## lithium terbium yttrium sulfide Li₃Tb₂YS₆ in No. 12
HSE06 results
remark: 4f levels left out
computed Eg (direct): 3.34 eV

## barium platinum oxide Ba₂PtO₃ in No. 71
HSE06 results
computed Eg (direct): 1.93 eV
computed band gap including spin-orbit coupling: 1.71 eV
computed direct band gap with SOC: 1.78 eV

## BaY₂Si₃O₁₀ in No. 11
HSE06 results
computed Eg (direct): 6.68 eV
computed band gap including spin-orbit coupling: 6.67 eV

## PbAcAgS3 in P21/m
r2SCAN+rVV10 results
computed Eg (direct): 2.27 eV
computed band gap including spin-orbit coupling: 2.06 eV